Calculated properties

At the GFN1-xTB (tight binding) level, SC16 aluminum arsenide (constrained to the GaAs lattice) shows a Hill shear modulus of 28.03 GPa, an E_VRH of 65.06 GPa, an elastic stiffness c11 of 72.52 GPa, an elastic stiffness c12 of 11.66 GPa, an elastic stiffness c44 of 26.53 GPa and a Poisson's ratio (Voigt–Reuss–Hill average) of 0.161. Experiment gives unstrained AlAs (F-43m) a shear modulus of 42.4 GPa, a Young's modulus of 116 GPa and a Poisson's ratio of 0.27.
According to PBEsol, rhombohedral iridium yttrium fluoride IrYF6 [R-3, #148] has a Hill shear modulus of 14.16 GPa, an E_VRH of 24.82 GPa, an elastic stiffness c11 of 24.63 GPa, an elastic stiffness c12 of -15.70 GPa and an elastic stiffness c13 of 7.24 GPa.
At the rev-vdW-DF2 level, trigonal TeBiCl [P3m1, #156] shows a Hill shear modulus of 12.96 GPa, an E_VRH of 32.73 GPa, an elastic stiffness c11 of 55.07 GPa, an elastic stiffness c12 of 15.32 GPa and an elastic stiffness c13 of 13.89 GPa.
At the SevenNet-0 (machine-learned potential) level, monoclinic In5BN5As [Cm, #8] shows a Hill shear modulus of 19.32 GPa, an E_VRH of 53.74 GPa, a Poisson's ratio (Voigt–Reuss–Hill average) of 0.391, a longitudinal wave velocity of the polycrystalline aggregate of 4.255 km/s, a speed of sound (shear waves, polycrystal) of 1.803 km/s and a Debye temperature (elastic) of 236.0 K.
According to PET-OMat-S (machine-learned potential), cubic beryllium iron silicide Be4FeSi [F-43m, #216] has a Hill shear modulus of 164.2 GPa, an E_VRH of 371.0 GPa, an elastic stiffness c11 of 421.2 GPa, an elastic stiffness c12 of 39.74 GPa, an elastic stiffness c44 of 148.6 GPa and a Poisson's ratio (Voigt–Reuss–Hill average) of 0.130.
At the rVV10 level, rhombohedral COS (carbonyl sulfide) [R3m, #160] shows a Hill shear modulus of 4.39 GPa, an E_VRH of 11.29 GPa, an elastic stiffness c11 of 12.96 GPa, an elastic stiffness c12 of 6.34 GPa and an elastic stiffness c13 of 1.79 GPa.
According to PET-OMat-S (machine-learned potential), orthorhombic hafnium ruthenium silicide HfRuSi [Pnma, #62] has a Hill shear modulus of 85.56 GPa, an E_VRH of 223.4 GPa, a Poisson's ratio (Voigt–Reuss–Hill average) of 0.305, a longitudinal wave velocity of the polycrystalline aggregate of 5.340 km/s, a speed of sound (shear waves, polycrystal) of 2.827 km/s and a Debye temperature (elastic) of 374.1 K.
According to r2SCAN, AlTi4W5 [P4/mmm] (remark: doubtful) has a Hill shear modulus of 49.31 GPa, an E_VRH of 136.7 GPa, an elastic stiffness c11 of 241.9 GPa, an elastic stiffness c13 of 176.1 GPa, an elastic stiffness c33 of 284.0 GPa and a Poisson's ratio (Voigt–Reuss–Hill average) of 0.386.
According to MACE-MPA-0 (machine-learned potential), tetragonal ZnAl2O4 (zinc aluminate) [P-42m, #111] has a Hill shear modulus of 52.78 GPa, an E_VRH of 136.7 GPa, an elastic stiffness c11 of 159.3 GPa, an elastic stiffness c12 of 111.0 GPa, an elastic stiffness c13 of 81.36 GPa and an elastic stiffness c33 of 144.2 GPa. Experimentally, ZnAl2O4 (gahnite, Fd-3m) has a shear modulus of 95.1 GPa (Voigt-Reuss-Hill average, Brillouin scattering). Experimentally, ZnAl2O4 (spinel, Fd-3m) has a Young's modulus of 242 GPa (ceramic, fully dense).
According to PET-MAD-S 1.6 (machine-learned potential), tetragonal sodium indium fluoride Na5InF8 [I-4, #82] has a Hill shear modulus of 22.48 GPa, an E_VRH of 59.90 GPa, a ΔE relative to R-3m of 5.72 meV per atom, a Poisson's ratio (Voigt–Reuss–Hill average) of 0.332, a longitudinal wave velocity of the polycrystalline aggregate of 4.761 km/s and a speed of sound (shear waves, polycrystal) of 2.386 km/s.
At the PET-OMAD-S (machine-learned potential) level, tetragonal ordered LaSe0.8S0.2 [I4/mmm, #139] shows a Hill shear modulus of 18.60 GPa, an E_VRH of 51.78 GPa, an elastic stiffness c11 of 104.6 GPa, an elastic stiffness c12 of 98.68 GPa, an elastic stiffness c13 of 32.20 GPa and an elastic stiffness c33 of 182.9 GPa.
According to MEAM (force field), Fe7Ni2 [P-3m1] has a Hill shear modulus of 67.79 GPa, an E_VRH of 179.9 GPa, an elastic stiffness c11 of 297.4 GPa, an elastic stiffness c12 of 124.2 GPa, an elastic stiffness c13 of 96.49 GPa and an elastic stiffness c33 of 328.1 GPa.
According to SevenNet-0 (machine-learned potential), rhombohedral CrMn2SiS6 [R3, #146] has a Hill shear modulus of 29.84 GPa, an E_VRH of 78.47 GPa, an elastic stiffness c11 of 103.8 GPa, an elastic stiffness c12 of 54.40 GPa, an elastic stiffness c13 of 50.65 GPa and an elastic stiffness c33 of 116.6 GPa.
At the SevenNet-0 (machine-learned potential) level, TaW2Ge [Ama2] shows a Hill shear modulus of 84.56 GPa, an E_VRH of 229.1 GPa, a Poisson's ratio (Voigt–Reuss–Hill average) of 0.355, a longitudinal wave velocity of the polycrystalline aggregate of 4.812 km/s, a speed of sound (shear waves, polycrystal) of 2.284 km/s and a Debye temperature (elastic) of 304.2 K.
At the MACE-MPA-0 (machine-learned potential) level, cubic barium scandium gold oxide Ba2ScAuO6 [Fm-3m, #225] shows a Hill shear modulus of 70.03 GPa, an E_VRH of 179.0 GPa, an elastic stiffness c11 of 235.9 GPa, an elastic stiffness c12 of 83.45 GPa, an elastic stiffness c44 of 66.18 GPa and a Poisson's ratio (Voigt–Reuss–Hill average) of 0.278.
According to PET-OMat-S (machine-learned potential), monoclinic lead tin copper selenide PbSnCuSe3 [P21/m, #11] has a Hill shear modulus of 16.48 GPa, an E_VRH of 41.57 GPa, a Poisson's ratio (Voigt–Reuss–Hill average) of 0.261, a longitudinal wave velocity of the polycrystalline aggregate of 2.756 km/s, a speed of sound (shear waves, polycrystal) of 1.567 km/s and a Debye temperature (elastic) of 175.4 K.